DFT results

When a Zn atom (bonded to 4 O; 3.79 Å from the defect) at an O vacancy holding one H (charge -1; as H on metal; the missing O was bonded to 1 In, 1 Ga and 1 Zn; nearest metals Ga at 1.9 Å, Zn at 1.9 Å, In at 2.2 Å, In at 3.5 Å and Ga at 3.5 Å) in amorphous 2:1:2 indium-gallium-zinc oxide is calculated with HSE06 on r²SCAN geometries (remark: such values missed their lab check; a learned potential made the glass; it may ionize in a larger cell; metals trap two of the electrons, and in HSE06 such forms are almost never as stable as charge +1; the sign means little, as η is near 1), the ⁶⁷Zn NMR quadrupolar coupling parameter C_Q is 14.4 MHz. When Cu-doped W(100) (one substitutional dopant, site 1.5 Å below the surface) is calculated with BEEF-vdW on rescaled rev-vdW-DF2 geometries (remark: the same calculation in rev-vdW-DF2 missed its lab check on pure metals), the Cu_W defect formation energy with chemical potentials from solid Cu and solid W is 1.48 eV and the segregation energy E_seg with respect to the same type of site at a depth of 4.6 Å (negative if this site is favoured) is -0.21 eV. When the etch step H2O2(g) → H2O (near the surface, with no covalent bond to it) + O (on the site's own Si and its neighbour Si), with the surface's Si-Si (the named bond) parted (the first reaction of H2O2 near the Si-Si chain bond of (*Si)(*SiH)SiF2; once the site has reacted with 1 HF) on H/Si(110) at a coverage of one H on every top-layer Si atom (cell area 1.25 nm²) is calculated with r²SCAN+rVV10, the TS bond distance of the O–O bond cleaved in the reaction is 1.64 Å and the lower bound for the imaginary wavenumber at the transition state is 301 1/cm. When the gas-phase dissociative electron attachment e⁻ + VCl3(NMe2) → VCl2(NMe2)⁻ + Cl is calculated with B2GP-PLYP-D3(BJ)//ωB97X-D3(BJ) (remark: not checked against measurements; spin-contaminated), the thermodynamic threshold energy at 0 K is 1.08 eV. When Co substituting for Si at the coincidence interface of Si-terminated CoSi2(111) with bcc Ta(110) (one antisite atom in 1.22 nm², cells matched 5:8 at the surfaces, in-plane twist 24.7°, Ta strains 0.5% and -1.5%) is calculated with r2SCAN (remark: not checked against measurements; an idealized interface, with no sites tried inside the Ta; the antisite atom relaxes over 1 Å off that site), the impurity segregation energy at the most favourable site with respect to a substitutional lattice site in bulk CoSi2 (negative = exothermic) is -0.87 eV. When N on C's site next to interstitial O in 4H-SiC (P63mc) (4H polytype, charge 0, spin 1/2, on the quasi-cubic site of C, about Cs symmetry, nucleus: Si with 4 C at 1.88 to 1.89 Å, 2.71 Å from the atom with the most spin, mean of 2 alike) is calculated with r²SCAN on HSE06 geometries (remark: this charge is never the stable one), the spin density integrated over the atom's Voronoi cell is 0.042 electrons. When wurtzite Al0.67Sc0.33N alloyed with Zn and Si at 8.33% and 8.33% of the cation sites, respectively (zero pressure, one Al24Sc16Si4Zn4N48 SQS) is calculated with r²SCAN+rVV10, the mass per unit volume is 3.625 g/cm³, the effective frequency of polar phonons polarized perpendicular to c is 595 1/cm and the effective frequency of polar phonons polarised along c is 473 1/cm. We ran r²SCAN+rVV10 on WF6 adsorbed on a full inhibitor layer of (dimethylamino)trimethylsilane (bound by SiMe3(NMe2) + H* → SiC3H9* + C2H7N; 2.8 per nm²) on amorphous SiO2 with 4.1 OH per 100 Å² of surface (surface cell area 1.45 nm²) (remark: one patch of a glass that a learned potential made; the slab has a lower form) and found that its closest approach of the molecule's F to any inhibitor H atom is 2.63 Å, its Δz of the precursor's W from the undisturbed layer's top heavy atom, positive above it is 1.2 Å and its Q_Bader(adsorbate) is -0.04 e. When off-center Cl on W's site in W5Si3 (I4/mcm) (the 4b W site) is calculated with RPBE + defect scattering theory (remark: not checked against measurements; spin-orbit coupling would change it), the isotropic average of the dilute-limit defect resistivity per at.% is 60.5 μΩ cm per at.%. When a Cl atom (bonded to Ta) of intact adsorbed TaCl5 on clean Rh(111) surface (coverage 1.01 × 10¹⁴ cm⁻²) is calculated with r²SCAN ΔSCF on r²SCAN+rVV10 geometries (remark: not checked against measurements; a charge-transfer final state, so the main line may lie higher), the shift in chlorine 2p3/2 binding energy, referred to the vacuum level by adding the adsorbate-free surface's work function, from that of Ta-bonded Cl lying 2.27 Å from its heavy neighbor in TaCl5 vapor is -3.38 eV and the final-state (screening) part of the Cl 2p3/2 shift (relative to Cl bonded to Ta in gaseous TaCl5, 2.27 Å from its heavy neighbour, after adding the adsorbate-free surface's work function) is -1.98 eV. When an ordered monolayer of the phosphonic acid C12H27O3P (R-PO(OH)2 → RPO3H* + H*, R = dodecyl, H* on a surface anion) on bare rutile TiO2(110) (Γ = 5.23 molecules nm⁻², 2/cell) is calculated with rev-vdW-DF2 (remark: this kind of calculation missed its lab check; sensitive to the slab's thickness; not every molecule is bonded to the surface; protons moved, so the layer isn't quite the equation's product), the SAM thickness (uncoated surface's top atom to molecules' top atom, H atoms excluded) is 16.6 Å. When an N atom (bonded to 4 Al at 1.90 to 1.92 Å; 3.3 Å into the Al0.25Ga0.75N from the interface at the N face (000-1) of Al0.25Ga0.75N) in a stack of Al0.25Ga0.75N/SiO2 heterostructure formed on the polar surfaces of Al0.25Ga0.75N is calculated with HSE06 (remark: one small model of the interface), the ground-state IAO charge of N is -1.07 e.